Calculated properties

Within PBEsol, Li2RaSiS4 [I-42m, tetragonal] is found to have a θD from the mean sound velocity of 279.2 K.

In2Ga2P3Sb [Amm2, orthorhombic] was studied in PET-MAD-S 1.6 (machine-learned potential), where its θD from the mean sound velocity equals 295.6 K.

Within PBEsol, ScGa4AlN6 [P3m1] is found to have a θD from the mean sound velocity of 535.8 K.

Within SevenNet-l3i5 (machine-learned potential), Cs5NaH4F2 [Cmmm, orthorhombic] is found to have a θD from the mean sound velocity of 160.5 K.

Ca2CuO2I [R-3m, rhombohedral] was studied in PBEsol, where its θD from the mean sound velocity equals 301.9 K.

Within PBEsol, Pt2AgCu [P4mm, tetragonal] is found to have a θD from the mean sound velocity of 283.0 K.

Within PET-OMAD-S (machine-learned potential), GaBN2 [P-4m2, tetragonal] is found to have a θD from the mean sound velocity of 910.2 K.

Within HISS, Ir4Bi4TeSe3 [R3, rhombohedral] is found to have a θD from the mean sound velocity of 312.2 K.

MgCd3Zn3Te7 [R3m] was studied in PBEsol, where its θD from the mean sound velocity equals 183.9 K.

Al4P3As [Pmm2] was studied in GFN1-xTB (tight binding), where its θD from the mean sound velocity equals 437.8 K.

Bi2InSe4Cl [C2/m, monoclinic] was studied in PBEsol, where its θD from the mean sound velocity equals 193.9 K.

HgZn3S2Se2 [P3m1, trigonal] was studied in PBEsol, where its θD from the mean sound velocity equals 248.9 K.